Calculated properties

Crystal & System & Theory & Remark & Oxygen-17 quadrupolar coupling C_Q [MHz] \\
\hline
amorphous InGaZnO_x (In/Ga/Zn molar ratio 1/3/6) & O atom (bonded to 1 In and 2 Zn at 1.84 to 2.05 Å), no defects, quench #8 & r2SCAN with semicore states & such values missed their lab check; a learned potential made the glass & 5.15 \\
amorphous indium-zinc oxide (5:1 In:Zn) & O atom (bonded to 4 In; 3.85 Å from the defect) at interstitial H (charge -1; as a hydroxyl; nearest metals Zn at 2.2 Å, In at 2.4 Å, In at 2.5 Å, In at 2.7 Å and In at 3.1 Å) & LAK on r2SCAN geometries & such values missed their lab check; a learned potential made the glass; the structure isn't a minimum in HSE06; it may ionize in a larger cell; metals trap two of the electrons, and in HSE06 such forms are almost never as stable as charge +1; includes a lasting rearrangement of the glass & -2.63 \\
amorphous indium-gallium oxide (3:1 In:Ga) & O atom (bonded to 3 In at 2.05 to 2.13 Å), no defects, quench #8 & LAK on r2SCAN geometries & such values missed their lab check; a learned potential made the glass & 4.95 \\
amorphous In-Ga-Zn oxide (In:Ga:Zn = 3:2:1) & O atom (bonded to 1 In, 2 Ga and 1 Zn at 1.99 to 2.09 Å), defect-free, quenched sample 8 & r2SCAN with semicore states & such values missed their lab check; a learned potential made the glass & -2.19 \\